Calculated properties

[HSE06+D3] MgHgZn2Se4 [I-4]: average volume per atom = 24 Å^3/atom
[HSE06 hybrid DFT] CuZnGaSe3 [I-42d]: calculated band gap = 1.6 eV
[r2SCAN meta-GGA] monoclinic SrCaLaBiO6 [Pc]: ion-clamped dielectric constant = 4.17, minimum optical phonon frequency at q = 0 = 69 cm⁻¹, highest optical phonon frequency for q → 0 including the nonanalytic term = 617 cm⁻¹
[r2SCAN meta-GGA] tetragonal NiAl2(211) surface [I4/mmm], NM calculation: surface energy γ = 1.8 J/m²
[r2SCAN meta-GGA] hexagonal CePt4B(10-11) surface [P6/mmm]: work function Φ = 4.3 eV
[r2SCAN meta-GGA] tetragonal ZrTi2Ge [P42/n]: average volume per atom = 19 Å^3/atom
[r²SCAN+rVV10] hexagonal SrHg2 [P6/mmm]: formation enthalpy = -0.6 eV atom⁻¹
[the study of doping limits (r²SCAN+rVV10, against HSE06's band edges)] cubic ordered Mg0.25Cd0.75Se [P-43m]: CBM energy minus n-type Fermi-level pinning energy = -0.63 eV, p-type Fermi-level pinning energy above the valence-band maximum = 0.08 eV
[r²SCAN+rVV10] orthorhombic LaSc2Te4 [Pnma]: formation enthalpy = -1.6 eV atom⁻¹
[r²SCAN+rVV10] Ga2VO4 [Imma]: theoretical density = 5.84 g/cm³, decomposition energy (negative if stable) = 67 meV atom⁻¹, atomisation energy per atom = 5.39 eV atom⁻¹
[r²SCAN+U] monoclinic PbTi2O6 [C2/m]: formation enthalpy = -2.5 eV atom⁻¹
[r²SCAN+rVV10] monoclinic PdCrTe4 [P2/m]: formation enthalpy = -0.4 eV atom⁻¹
[r²SCAN+rVV10] tetragonal LiMg2GaTe4 [I-42m]: average volume per atom = 32 Å^3/atom
[DFT-LDA] tetragonal HfTa2N [P4/nmm]: average volume per atom = 14 Å^3/atom
[r2SCAN meta-GGA] orthorhombic Sr2Sc2O5(010) surface [Pbam]: surface energy γ = 0.9 J/m²
[r2SCAN meta-GGA] tetragonal Ag6SiO4(SO4) [I41/amd]: bulk modulus B = 86 GPa
[HSEsol] cubic Cs16TlAg7Nd8Br48 [Fm-3m]: theoretical density = 4.54 g/cm³, decomposition energy (negative if stable) = 27 meV atom⁻¹
[r²SCAN+rVV10] Sr3Sn2Se7 [P21/c]: formation enthalpy = -1.4 eV atom⁻¹
[r2SCAN meta-GGA] orthorhombic Ti3Pd4 [Cmcm]: calculated band gap = 0.0 eV
[r2SCAN meta-GGA] orthorhombic YPdAu [Cmcm]: average volume per atom = 20 Å^3/atom
[r2SCAN meta-GGA] tetragonal Ca2ZnSi2O7(101) surface [P-421m]: electron affinity E_ea calculated with a semilocal XC functional = 1.84 eV, E_vac − E_VBM (semilocal DFT) = 6.58 eV
[r2SCAN meta-GGA] triclinic Ag8Mg3Ga4WF28 [P1]: theoretical density = 5.64 g/cm³, atomisation energy per atom = 4.04 eV atom⁻¹
[r²SCAN0] trigonal Ba9Ca17MgO27 [P3m1]: theoretical density = 4.65 g/cm³, decomposition energy (negative if stable) = 112 meV atom⁻¹
[r²SCAN+rVV10] hexagonal Pt2HgBi [P-6m2]: theoretical density = 15.65 g/cm³, decomposition energy (negative if stable) = 13 meV atom⁻¹, atomisation energy per atom = 4.05 eV atom⁻¹, D(E_F) = 0.40 per eV per atom